crystal & space group & method & formation energy [eV/atom] \\
\hline
thenardite-type cadmium orthosilicate & - & r2SCAN meta-GGA & -2.1 \\
Cs₃K₂In(CN₂)₃ & No. 1 & r2SCAN+rVV10 & -0.5 \\
CsPaO3 & Pm-3m & r2SCAN+rVV10 & -3.4 \\
BaAg₂GeS₄ & No. 121 & r2SCAN meta-GGA & -0.9 \\
Cs₅AsS₄F₂ & No. 38 & HSEsol & -1.5 \\
BaZn3(NH2)3ClF4 & P1 & r2SCAN meta-GGA & -1.4 \\
Zr₄SiC₂ & No. 63 & r2SCAN meta-GGA & -0.9 \\
CaTi₆C₃O₆ & No. 162 & r2SCAN meta-GGA & -2.4 \\
Sm₂MnRhO₆ & No. 2 & r2SCAN+U & -2.7 \\
Cu₄Te₂BrCl & No. 121 & r2SCAN meta-GGA & -0.3 \\
SrSn₄S₅ & No. 87 & r2SCAN+rVV10 & -0.8 \\
Rb₂CaHfO₄ & No. 13 & r2SCAN+rVV10 & -2.9 \\
CsNb3O6 & P-62m & r2SCAN+rVV10 & -2.6 \\
Ta₄Sb & No. 129 & r2SCAN meta-GGA & -0.1 \\
Rh2Ir7HgSn8Bi2 & R-3m & r2SCAN meta-GGA & -0.2 \\
Li2AlBS4 & I-4 & HSE06 hybrid DFT & -1.1 \\